1T'-TaTe2 [C2/m] by G0W0@r2SCAN → G0W0 electron lifetime at 2 eV 6.0 fs, G0W0 electron inelastic mean free path at 2 eV 1.6 nm, G0W0 electron inelastic mean free path at 5 eV 1.1 nm, G0W0 hole lifetime at 2 eV 5.8 fs, inelastic scattering length of holes at 2 eV in the G0W0 approximation 2.0 nm
CuGaSnTe₄ [#82], temperature: 300 by derived from AMSET without the carriers' screening of phonons (r2SCAN's bands fitted to HSE06's, with spin-orbit coupling), and from the phonons' Boltzmann equation (r2SCAN) → dimensionless figure of merit at 600 K, optimised over electron concentration, with the phonon thermal conductivity scaled from 300 K 0.51
Hg₂Si₃S₈ [#81], (001) surface by r2SCAN+rVV10 → surface energy per unit area 0.34 J/m²
RuPtIn₂ [#225] by r2SCAN+rVV10 → volume 16.8 Å³ per atom
AgGaSi₂As₄ [#82] by DFT-HSE06 → calculated smallest direct band-gap energy Eg,dir 0.90 eV, calculated electronic band gap Eg with SOC included 0.83 eV
ScAl(BO₃)₂ [#148], temperature: 300, grain: 20 by DFT-r2SCAN → lattice contribution to the thermal conductivity at 300 K, maximized over direction (Boltzmann equation, r2SCAN functional) 21.88 W/(m·K), mean κ_lat at 300 K with no phonon–isotope scattering (r2SCAN phonon BTE) 21.21 W/(m·K), relative weight of four-phonon processes in the scattering of heat-conducting phonons at 300 K (r2SCAN Boltzmann transport) 3.0 %, MFP below which phonons contribute 50% of κ_lat at 300 K (r²SCAN, BTE) 42.7 nm, κ_lat along the a axis at 300 K from the phonon Boltzmann equation in r2SCAN 21.88 W/(m·K), component of the lattice thermal conductivity tensor along b at 300 K (DFT-r2SCAN, BTE) 21.88 W/(m·K)
Cs₄GaAlBi₄ [#62], (210) surface by DFT-r2SCAN → IP 3.18 eV
Ca₃Pt₂Ga₂ [#57] by DFT-r2SCAN → crystal density 6.90 g/cm3, energy above the convex hull of competing phases -32 meV atom⁻¹, E_coh 4.26 eV per atom, electronic density of states at the Fermi level N(EF) 0.37 per eV per atom
Hf₃ZrNb₂Al₂ [#187] by DFT-r2SCAN (remark: the magnetic order is undecided) → maximum on-site magnetic moment 0.10 μB, spontaneous magnetization 0.01 T, Fermi-level spin polarization magnitude 5 %
stannite-type copper zinc germanium sulfide by DFT-HSE06 → calculated electronic band gap 1.64 eV [measured: band gap 2.25 eV (stannite, 300 K, direct)]
scandium zirconate (Sc₄Zr₃O₁₂) [#146], temperature: 300 by DFT-r2SCAN → lattice contribution to the thermal conductivity at 300 K, maximized over direction (Boltzmann equation, r2SCAN functional) 4.26 W/(m·K), mean κ_lat at 300 K with no phonon–isotope scattering (r2SCAN phonon BTE) 3.65 W/(m·K), relative weight of four-phonon processes in the scattering of heat-conducting phonons at 300 K (r2SCAN Boltzmann transport) 13.3 %, MFP below which phonons contribute 50% of κ_lat at 300 K (r²SCAN, BTE) 36.5 nm, κ_lat along the a axis at 300 K from the phonon Boltzmann equation in r2SCAN 3.33 W/(m·K), component of the lattice thermal conductivity tensor along b at 300 K (DFT-r2SCAN, BTE) 3.33 W/(m·K)
SbTe4 [R-3m], (0001) surface by r2SCAN+rVV10 (remark: perhaps lowered by a distortion) → surface energy per unit area 0.29 J/m²